- gas-phase abstraction Rh(C2H4)2(acac) + Br → Rh(CH3C(O)CHC(CH2)O)(C2H4)2 + HBr, acac: acetylacetonate: ωB97X-D3(BJ) Hirshfeld charge on the Rh in the first product 0.36 e, Br-H distance (new bond in the second product) 1.42 Å, Br-H Mayer bond order (new bond in the second product) 0.99, Hirshfeld charge on the Br in the second product -0.10 e